DFT results

With PBEsol at r2SCAN's lattice, we obtain for an Al-on-La substitution complexed with a Zr-on-La substitution in hexagonal lanthanum oxide (defect charge +1, near-Cs geometry, strictly C1) a mean separation of the defect's aluminum atom from 4 neighbouring oxygen atoms of 1.810 Å.
Calculations on an Ag-on-Zn substitution complexed with an Al-on-Zn substitution in wurtzite zinc oxide in P6₃mc (C1 geometry, q = +1) with RPBE at r2SCAN's lattice yield a mean separation of the defect's aluminum atom from 4 neighbouring oxygen atoms of 1.786 Å.